Computed values

Al8PAs3Sb4 (space group #6), neutral aluminum vacancy (site 5 of 8), calculated in a cell of 32 atoms / DFT (r2SCAN) / average outward relaxation of the first-neighbor shell around the defect -0.141 Å / maximum change in position of a host atom 0.318 Å
TaMo3SSe7 (space group #156), neutral molybdenum vacancy (site 2 of 3), calculated in a cell of 36 atoms / r2SCAN+D3(BJ) / average outward relaxation of the first-neighbor shell around the defect 0.033 Å / maximum change in position of a host atom 0.070 Å
SrTcO3 (space group #74), neutral oxygen vacancy (6-fold site), calculated in a cell of 30 atoms / DFT (r2SCAN) / average outward relaxation of the first-neighbor shell around the defect -0.328 Å / maximum change in position of a host atom 0.331 Å
Sc7Ge2Te2 (space group #44), neutral tellurium antisite on the germanium site, calculated in a cell of 33 atoms / DFT (r2SCAN) / average outward relaxation of the first-neighbor shell around the defect 0.086 Å / maximum change in position of a host atom 0.144 Å
Fe2Co2PtNi3 (space group #25), neutral iron vacancy (next to 6 Co and 6 Ni), calculated in a cell of 32 atoms / DFT (r2SCAN) / average outward relaxation of the first-neighbor shell around the defect -0.040 Å / maximum change in position of a host atom 0.086 Å
Hf10PtSb5 (space group #5), neutral hafnium vacancy (15-fold site), calculated in a cell of 32 atoms / DFT (r2SCAN) / average outward relaxation of the first-neighbor shell around the defect -0.001 Å / maximum change in position of a host atom 0.215 Å
ZrVSe4 (space group #4), neutral zirconium antisite on the vanadium site, calculated in a cell of 24 atoms / DFT (PBEsol) / average outward relaxation of the first-neighbor shell around the defect 0.113 Å / maximum change in position of a host atom 0.222 Å
Ti3Nb2CN4 (space group #107), neutral nitrogen vacancy (site 2 of 4), calculated in a cell of 50 atoms / DFT (r2SCAN) / average outward relaxation of the first-neighbor shell around the defect 0.105 Å / maximum change in position of a host atom 0.112 Å
AgFeS2 (space group I-42d), neutral S-on-Ag antisite, 40-atom cell / DFT (r2SCAN) / average outward relaxation of the first-neighbor shell around the defect 0.144 Å / maximum change in position of a host atom 0.658 Å
LiYW2O8 (space group #13), neutral tungsten antisite on the yttrium site, calculated in a cell of 48 atoms / DFT (r2SCAN) / average outward relaxation of the first-neighbor shell around the defect -0.170 Å / maximum change in position of a host atom 0.258 Å
TiMo5Ir2 (space group P-4m2), neutral Ir vacancy, 32-atom cell / DFT (r2SCAN) / average outward relaxation of the first-neighbor shell around the defect -0.049 Å / maximum change in position of a host atom 0.108 Å
ZnV2O6 (space group #38), neutral oxygen vacancy (2-fold site), calculated in a cell of 36 atoms / DFT (r2SCAN) (remark: doubtful: the result may have an error that comes from the set-up or the analysis) / average outward relaxation of the first-neighbor shell around the defect 0.166 Å
PdNi7GeSi7 (space group #6), neutral silicon vacancy (site 3 of 7), calculated in a cell of 32 atoms / DFT (r2SCAN) / average outward relaxation of the first-neighbor shell around the defect 0.014 Å / maximum change in position of a host atom 0.138 Å
AgIn3As2Se2 (space group #115), neutral arsenic vacancy, calculated in a cell of 32 atoms / DFT (r2SCAN) / average outward relaxation of the first-neighbor shell around the defect -0.243 Å / maximum change in position of a host atom 0.262 Å
La2Pt3IrSn4 (space group C222), neutral Sn vacancy (site 1 of 3), 30-atom cell / DFT (r2SCAN) / average outward relaxation of the first-neighbor shell around the defect 0.016 Å / maximum change in position of a host atom 0.112 Å
Ni5Cu7 (space group Pmm2), neutral Ni vacancy (site 4 of 5), 48-atom cell / DFT (r2SCAN) / average outward relaxation of the first-neighbor shell around the defect -0.025 Å / maximum change in position of a host atom 0.064 Å
CdHgTe2 (space group #152), neutral tellurium vacancy, calculated in a cell of 36 atoms / DFT (r2SCAN) / average outward relaxation of the first-neighbor shell around the defect -0.040 Å / maximum change in position of a host atom 1.408 Å
Pd4CuAl3 (space group #123), neutral aluminum vacancy (14-fold site), calculated in a cell of 32 atoms / DFT (r2SCAN) / average outward relaxation of the first-neighbor shell around the defect -0.021 Å / maximum change in position of a host atom 0.086 Å
Na2LiRhH6 (space group #225), neutral lithium vacancy, calculated in a cell of 40 atoms / DFT (r2SCAN) / average outward relaxation of the first-neighbor shell around the defect -0.001 Å / maximum change in position of a host atom 0.048 Å
La2Au3Ga5 (space group #115), neutral lanthanum antisite on the gallium site (site 1 of 4), calculated in a cell of 30 atoms / DFT (r2SCAN) / average outward relaxation of the first-neighbor shell around the defect 0.118 Å / maximum change in position of a host atom 0.264 Å
Sr2Pd2Zn3 (space group #12), neutral palladium antisite on the zinc site (4-fold site), calculated in a cell of 28 atoms / DFT (r2SCAN) / average outward relaxation of the first-neighbor shell around the defect 0.143 Å / maximum change in position of a host atom 0.144 Å
In2GaAl3Sb6 (space group #1), neutral indium vacancy, calculated in a cell of 36 atoms / DFT (r2SCAN) / average outward relaxation of the first-neighbor shell around the defect -0.348 Å / maximum change in position of a host atom 0.456 Å
MgSc2Al9 (space group #123), neutral magnesium antisite on the scandium site, calculated in a cell of 48 atoms / DFT (r2SCAN) / average outward relaxation of the first-neighbor shell around the defect -0.010 Å / maximum change in position of a host atom 0.023 Å
InGaPAs (space group #160), neutral gallium vacancy (site 4 of 4), calculated in a cell of 48 atoms / DFT (r2SCAN) / average outward relaxation of the first-neighbor shell around the defect -0.112 Å / maximum change in position of a host atom 0.157 Å